[r²SCAN] Ca7Sc16TiSe32 (C2/m), (22-1) surface: specific surface energy = 0.4 J/m2